{"formula": "freestanding HfO2 membrane with (011) faces and 12 cation layers, derived from the polar oIII polymorph (Pca2_1)", "case": "c as the polar axis, uptake of 3 H2O per surface plus transfer of 1 H⁺ from the positive to the negative surface, cell area 37 Å²", "xc": "LDA on r2SCAN+rVV10 geometries", "remark": "not checked against measurements; the bare film is only metastable", "energy change per cell on H2O uptake, relative to the bare film (negative if favourable) [eV]": -12.325}